Calculated properties

CHGNet 0.3.0 (machine-learned potential) run on dipotassium hexafluorostannate (space group P-3m1) finished: bulk elastic modulus = 20 GPa
GGA-PBE run on CaTi2O4 (space group Cmcm), +1.6% strain along the [010] axis, no transverse cell relaxation finished: electronic density of states near the Fermi level (within about 0.4 eV) = 0.425 states/eV per atom, ΔE vs. the undeformed cell = 2.419 meV per atom, stress along the uniaxial loading direction (positive for tension) = 4.561 GPa
LDA (VWN) run on CuRuCoNi (space group F-43m) finished: electronic density of states near the Fermi level (within about 0.2 eV) = 1.977 states/eV per atom, avg. Fermi velocity vF = 1.207 10⁵ m/s, spin polarization ratio near the Fermi energy = -7.13 %, maximum local spin moment = 1.663 μB
SCAN run on InSn (space group Pm-3m) finished: electronic density of states near the Fermi level (within about 0.2 eV) = 0.487 states/eV per atom, avg. Fermi velocity vF = 13.82 10⁵ m/s